DFT-LDA gives a CuInP2S6-type monolayer of CuGaP2Se6 at the transition state of uniform polarization reversal (the polar form is taken with its dipole pointing up, doped by two symmetric gates, carriers at 300 K, atoms held fixed) (remark: not checked against measurements) an electronic free energy relative to its polar form with 10×10¹³ holes per cm² of -60.59 meV per 10-atom cell, an electronic free energy relative to its polar form with 3×10¹³ holes per cm² of -4.15 meV per 10-atom cell, an electronic free energy relative to its polar form with 1×10¹³ holes per cm² of 13.57 meV per 10-atom cell, an electronic free energy relative to its polar form with no carriers of 22.49 meV per 10-atom cell, an electronic free energy relative to its polar form with 1×10¹³ electrons per cm² of 23.91 meV per 10-atom cell and an electronic free energy relative to its polar form with 3×10¹³ electrons per cm² of 22.76 meV per 10-atom cell.